First-principles data

Formula & Symmetry & Method & Remark & Formation energy [eV per atom] \\
\hline
monoclinic CoCu & P2/m, #10 & GGA-PBE & - & 0.14 \\
tetragonal ScIn2AlN4 & P-42m, #111 & GGA-PBEsol & doubtful: it includes the strain energy of another functional's geometry & -0.77 \\